When MoCl5 adsorbed on a full inhibitor layer of butanethiol (bound by BuSH → C4H9S* + H*; 0.7 per nm²) on dried amorphous SiO2, with strained, exposed Si and 1.4 free OH per nm² (1.45 nm² cell) is calculated with r²SCAN+rVV10 (remark: not checked against measurements; one patch of a glass that a learned potential made; the slab has a lower form), the molecular adsorption energy (negative if bound) is -0.95 eV.

We ran ωB97M-V//r²SCAN+rVV10 on bis(ethylcyclopentadienyl)ruthenium adsorbed on a full inhibitor layer of butyltrihydroxysilane (bound by Si(nBu)(OH)3 + NH2* → SiC4H11O3* + NH3; 3.4 per nm²) on amorphous Si3N4 with 4.3 NH2 and 4.3 NH per nm² (1.16 nm² cell) (remark: not checked against measurements; one patch of a glass that a learned potential made; the slab has a lower form) and found that its molecular adsorption energy (negative if bound) is -1.13 eV.

When tricarbonyl(trimethylenemethane)ruthenium adsorbed on a full inhibitor layer of hexanethiol (bound by HexSH → C6H13S* + ½ H2; 5.7 per nm²) on bare Ru(0001) (1.57 nm² cell) is calculated with rev-vdW-DF2//r²SCAN+rVV10 (remark: not checked against measurements), the molecular adsorption energy (negative if bound) is -0.25 eV.